* GaAl2As3 (P31m): DFT-PBEsol (remark: doubtful) mean electronic relative permittivity 10.59, mean lattice thermal conductivity at 300 K 32.20 W/(m K), lattice thermal conductivity across the c axis at 300 K 32.09 W/(m K), lattice thermal conductivity along the c axis at 300 K 32.44 W/(m K), mean lattice thermal conductivity at 300 K with a single isotope of each element 32.51 W/(m K), long-wavelength refractive index (mean over directions) 3.254
* WTlOBr4 (C2/m), +0.8% biaxial strain in the (100) plane: v2-sregTM density of states within about 0.2 eV of the Fermi level 0.890 states/eV per atom